Within r²SCAN, an O atom (bonded to 2 Ga and 2 Zn; 3.64 Å from the defect) at an O vacancy (charge +2; the missing O was bonded to 2 Ga and 2 Zn; nearest metals Ga at 2.2 Å, Ga at 2.4 Å, Zn at 2.5 Å, Zn at 2.7 Å and Ga at 3.0 Å) in amorphous Ga-Zn oxide (Ga:Zn = 5:1) (remark: such values missed their lab check; a learned potential made the glass; includes a lasting rearrangement of the glass) is found to have a ¹⁷O NMR quadrupolar coupling parameter C_Q of 3.68 MHz and a quadrupolar asymmetry of 0.07.
An O atom (bonded to 2 In and 2 Zn; 2.70 Å from the defect) at an O vacancy (charge 0; the missing O was bonded to 3 In; nearest metals In at 1.8 Å, In at 1.9 Å, In at 2.5 Å, In at 3.2 Å and Zn at 3.5 Å) in amorphous In-Ga-Zn oxide (In:Ga:Zn = 2:1:2) was studied in r²SCAN (remark: such values missed their lab check; a learned potential made the glass), where its ¹⁷O NMR quadrupolar coupling parameter C_Q equals -1.77 MHz and its quadrupolar asymmetry equals 0.81.